Computed values

## amorphous Ga-Zn oxide (Ga:Zn = 1:5), Zn atom (neighbours O at 1.92, 1.97, 1.99 and 2.04 Å; nearest metal Ga at 2.87 Å; 5.03 Å from the defect) at an O vacancy holding one H (charge 0; as H on metal; the missing O was bonded to 1 Ga and 2 Zn; nearest metals Ga at 1.8 Å, Zn at 1.9 Å, Zn at 1.9 Å, Zn at 3.2 Å and Zn at 3.3 Å)
r2SCAN results
remark: not checked against measurements; a learned potential made the glass; it may ionize in a larger cell; the isotropic part lacks core polarization; this form is never the stable one in HSE06
isotropic ⁶⁷Zn hyperfine coupling: 17.5 MHz
principal ⁶⁷Zn hyperfine value (smallest in size): 16.8 MHz
principal ⁶⁷Zn hyperfine value (middle in size): 17.0 MHz
principal ⁶⁷Zn hyperfine value (largest in size): 18.8 MHz

## a-InGaZnO (In:Ga:Zn = 1:1:4), Zn atom (neighbours O at 1.90, 1.95, 2.01 and 2.06 Å; nearest metal Zn at 2.81 Å; 4.79 Å from the defect) at an O vacancy holding one H (charge 0; as H on metal; the missing O was bonded to 1 In and 2 Zn; nearest metals Zn at 1.6 Å, In at 2.1 Å, In at 2.5 Å, Ga at 3.0 Å and Zn at 3.0 Å)
HSE06 on r²SCAN geometries results
remark: not checked against measurements; a learned potential made the glass; the isotropic part lacks core polarization; this form is never the stable one in HSE06
isotropic ⁶⁷Zn hyperfine coupling: 12.3 MHz
principal ⁶⁷Zn hyperfine value (smallest in size): 11.7 MHz
principal ⁶⁷Zn hyperfine value (middle in size): 11.8 MHz
principal ⁶⁷Zn hyperfine value (largest in size): 13.5 MHz

## amorphous Ga-Zn oxide (Ga:Zn = 1:2), Zn atom (neighbours O at 1.97 and 1.97 Å; H at 1.62 Å; nearest metal Ga at 2.74 Å; 1.22 Å from the defect) at an O vacancy holding one H (charge 0; as H on metal; the missing O was bonded to 1 Ga and 2 Zn; nearest metals Zn at 1.2 Å, Ga at 1.7 Å, Zn at 2.5 Å, Zn at 3.3 Å and Ga at 3.4 Å)
LAK on r²SCAN geometries results
remark: not checked against measurements; a learned potential made the glass; it may ionize in a larger cell; the isotropic part lacks core polarization; this form is never the stable one in HSE06
isotropic ⁶⁷Zn hyperfine coupling: 36.0 MHz
principal ⁶⁷Zn hyperfine value (smallest in size): 23.7 MHz
principal ⁶⁷Zn hyperfine value (middle in size): 28.0 MHz
principal ⁶⁷Zn hyperfine value (largest in size): 56.4 MHz

## amorphous InGaZnO4, metal with the most spin at an O vacancy holding one H (charge 0; with one electron trapped on metals)
HSE06 on r²SCAN geometries results
remark: not checked against measurements; a learned potential made the glass; the isotropic part lacks core polarization; such forms are almost never the stable ones; some sites may ionize in a larger cell; some sites have a separate and much higher structure than the next lower charge's
isotropic ⁶⁷Zn hyperfine coupling (mean over 4 sites where that is Zn): 311 MHz
isotropic ⁶⁷Zn hyperfine coupling (lowest of 4 sites where that is Zn): 129 MHz
isotropic ⁶⁷Zn hyperfine coupling (highest of 4 sites where that is Zn): 389 MHz
scatter (1σ) of the isotropic ⁶⁷Zn hyperfine coupling (over 4 sites where that is Zn): 123 MHz